{"formula": "NbCoTe2", "case": "sheet, -2% biaxial strain in its plane", "xc": "PBEsol", "remark": "without LO-TO splitting", "maximum zone-center phonon frequency (no LO-TO splitting) [cm-1]": 309}